{"formula": "IrF6(ads) → IrF5(ads) + F(ads) on Ir(111) at a CO precoverage of 5.8 nm⁻²", "case": "1.03 nm² cell", "xc": "r2SCAN+rVV10//rev-vdW-DF2", "remark": "the same calculation in rev-vdW-DF2 missed its lab check on clean surfaces' barriers", "barrier height from the adsorbed reactant to the transition state [eV]": 0.12, "TS energy vs. gas-phase reactant [eV]": -2.88}
{"formula": "interstitial H near the interface of pseudomorphic Al0.25Ga0.75As on GaAs(001)", "case": "7.0 Å into the GaAs from interface 2, bonded to 1 As + 1 Ga at charge +1, bonded to 1 Ga at charge -1", "xc": "HSE06", "remark": "one site in one model; a metastable level; its depth differs with its charge; this method missed its lab check; includes rebonding", "offset ΔQ of the potential energy minima in the configuration coordinate diagram, 0/-1 [amu^½ Å]": 10.7}
{"formula": "amorphous Hf2Si2O5N2 network", "case": "reaction Si-N + HCl → Si-Cl + H-N of one molecule with one Si-N bond, at one 1.75 Å bond picked for a low transition state, with the attacked Si bonded to 2 O and 2 N, and the leaving N to 3 Si at angles of 110° and 120° to the bond", "xc": "r2SCAN on r2SCAN+rVV10 geometries", "remark": "not checked against measurements; a learned potential made the glass; other bonds change too; the search is unsure in glasses with a metal", "ΔE(free molecule + empty glass → pre-reaction complex) [eV]": 1.19}
{"formula": "an extra Sn atom in phosphosilicate glass with one P to eight Si", "case": "mean over cells' lowest sites", "xc": "PBEsol on r2SCAN geometries", "remark": "not checked against measurements; the glass is a bond-switching model", "(+2/0) transition level above the valence band [eV]": 2.28}
{"formula": "YAG (Y3Al5O12)", "sg": "Ia-3d", "case": "C on Y's site", "xc": "DD-RSH-CAM", "remark": "this charge state isn't settled", "nearest-neighbour C–O distance, charge state -4 [Å]": 1.44, "Δr(C) from the lattice site, q = -4 [Å]": 2.60, "nearest-neighbour C–O distance, charge state -5 [Å]": 1.60, "Δr(C) from the lattice site, q = -5 [Å]": 2.52}
{"formula": "MgO", "sg": "Fm-3m", "case": "S on O's site, charge +1, spin 1/2, about D2h symmetry, nucleus: O with 6 Mg at 2.11 to 2.18 Å, 2.92 Å from the atom with the most spin, mean of 2 alike", "xc": "HSE06", "¹⁷O hyperfine coupling (Axx + Ayy + Azz)/3 [MHz]": -20.2, "¹⁷O dipolar hyperfine coupling T (A∥ = a_iso + 2T) [MHz]": -22.9, "¹⁷O quadrupolar coupling constant CQ [MHz]": -2.40, "η_EFG": 0.42, "Voronoi atomic spin population ρ [electrons]": 0.139, "site-projected net spin of s character (PAW sphere) [electrons]": 0.004}
{"formula": "α-cristobalite SiO2(101) with 4.9 F per nm², then modified (added HF: 3.7 per nm²)", "case": "recoil ejection of SiF2(OH) from the surface, kick along the outward normal to the group SiF2(OH) as a whole, which has 1 Si-O bond to the surface and whose Si lies 1.03 Å below the highest atom, 1.63 nm² cell at 0 K, one trajectory after a recoil of 13.49 eV", "xc": "r2SCAN molecular dynamics", "peak restoring force F_max on SiF2(OH) [eV/Å]": 5.35, "increase in SiF2(OH) height at maximum force F_max [Å]": 0.560, "SiF2(OH) exit angle relative to the normal as it clears the surface [deg]": 26, "surface-parallel component of the SiF2(OH) translational energy at escape [eV]": 0.19, "rovibrational kinetic energy of SiF2(OH) as it clears the surface [eV]": 0.44, "slab kinetic energy as SiF2(OH) clears the surface [eV]": 1.11}
{"formula": "gaseous Ga(CH2Ph)Cl2", "case": "name: (benzyl)dichlorogallium", "xc": "binary-encounter-Bethe (BEB) theory on G0W0 levels//ωB97X-D3(BJ)", "remark": "this method missed its lab check", "maximum total electron-impact ionization cross section [Å²]": 25.9}
{"formula": "amorphous In-Ga-Zn oxide (In:Ga:Zn = 1:4:1)", "case": "O atom (bonded to 2 Ga and 1 Zn; 3.75 Å from the defect) at an O vacancy holding two H (charge 0; as two H on metals; the missing O was bonded to 1 In, 1 Ga and 2 Zn; nearest metals Zn at 1.9 Å, Zn at 2.0 Å, In at 2.2 Å, Ga at 2.3 Å and Ga at 3.6 Å)", "xc": "LAK on r2SCAN geometries", "remark": "such values missed their lab check; a learned potential made the glass; includes a lasting rearrangement of the glass", "oxygen-17 quadrupolar coupling C_Q [MHz]": 4.59}
{"formula": "a-HfO2 with 6.7 OH per nm², modified by swapping OH for Cl at 1.7 per nm²", "case": "recoil ejection of HfCl from the surface, kick along the outward normal to the group HfCl as a whole with ligands that it shared with its neighbours, which has 6 Hf-O and 1 Cl-Hf bonds to the surface and whose Hf lies 3.57 Å below the highest atom, 1.19 nm² cell at 0 K", "xc": "RPBE on r2SCAN geometries", "remark": "not checked against measurements; a learned potential made the glass", "energy required to fully detach neutral HfCl without re-optimisation of either fragment [eV]": 19.16}
{"formula": "(2×1) Si(001) with H termination everywhere else", "case": "band of the antisymmetric Si-H stretch of SiH3 bonded to Si (2 modes per cell) at the reacting site after the step SiH3CH3(g) → SiH3* + CH3* (at the two atoms of one dimer (bare Si and bare Si)), 2.4 nm² cell", "xc": "rev-vdW-DF2", "remark": "the product may have lower forms", "average length of the stretching bonds [Å]": 1.498}
{"formula": "Nb-for-Se substitution in a freestanding 2H-phase MoSe2 monolayer", "xc": "rev-vdW-DF2", "remark": "such values missed their lab check", "(+1/0) donor level above the valence band [eV]": 0.73, "(+1/0) donor level below the conduction band [eV]": 0.76, "CTL (+1/0) w.r.t. vacuum [eV]": -4.80}
{"formula": "the aqueous cleavage of the Mo-O bond of MoO2(OH)-OMoO2OH (a cluster model of MoO3) by H3PO4", "case": "1 further explicit water, etchant at 1 mol/L, a path on which the metal first binds the new group", "xc": "r2SCAN-D4/SMD//B3LYP-D4", "remark": "this method missed its lab check; the change with temperature is unreliable; the metal has fewer neighbors than in many solids, so may react far more easily than its film; the metal may hold too few waters; ωB97M-V's barriers on metals are below measured ones; forms with a further bridge, which can be much lower, were left out", "lg(k/s⁻¹) per bond from Eyring theory at 80 °C and c(etchant) = 1 mol/L": 8.7, "lg(k/s⁻¹) per bond from Eyring theory at 160 °C and c(etchant) = 1 mol/L": 8.3}
{"formula": "the reaction Rh(EtCp)(CO)2* → Rh(EtCp)(CO)* + CO* on Rh(111) precovered with 10.2 O per nm²", "case": "1.57 nm² cell", "xc": "r2SCAN+rVV10//rev-vdW-DF2", "remark": "the same calculation in rev-vdW-DF2 missed its lab check on clean surfaces' barriers; the slab's lower magnetic state isn't used", "barrier height from the adsorbed reactant to the transition state [eV]": 0.21, "TS energy vs. gas-phase reactant [eV]": -2.95, "ΔEa,app (covered − clean), with gas-phase reference states [eV]": 0.92}
{"formula": "amorphous Ga-Zn-O with Ga:Zn = 2:1", "case": "O atom (of a hydroxyl; neighbours Ga at 1.88 Å (which has 5 O), Zn at 2.01 Å (3 O); H at 0.969 Å; 0.97 Å from the defect) at interstitial H (charge -1; as a hydroxyl; nearest metals Ga at 2.4 Å, Zn at 2.5 Å, Zn at 3.1 Å, Ga at 3.1 Å and Zn at 3.2 Å)", "xc": "r2SCAN ΔSCF", "remark": "a learned potential made the glass; it may ionize in a larger cell; metals trap two of the electrons; without the cell's charged background, about 0.2 eV higher per unit of positive charge", "O 1s core-level binding energy shift relative to the O average in the defect-free film [eV]": 0.60}
{"formula": "a-In–Ga–Zn–O with cation ratio In:Ga:Zn = 5:1:6", "case": "O atom (bonded to 2 In and 1 Zn; 3.65 Å from the defect) at an O vacancy holding one H (charge +1; as H on metal; the missing O was bonded to 3 In and 1 Zn; nearest metals Zn at 2.0 Å, In at 2.3 Å, In at 2.4 Å, In at 2.8 Å and In at 2.8 Å)", "xc": "r²SCAN", "remark": "not checked against measurements; a learned potential made the glass; without the cell's charged background, about 0.2 eV higher per unit of positive charge; with the core hole its sign may differ", "initial-state O 1s core-level shift (CLS) from the mean O binding energy in the defect-free film [eV]": -0.26, "initial-state O 1s core-level shift (CLS) from the same atom's binding energy in the pristine structure [eV]": 0.04}